Q: What does r2SCAN+D4 give for C2H4O2N2 [P-1]?
A: The mass density is 1.77 g/cm³ and the signed distance to the hull of all other phases (positive above) is 54 meV/atom.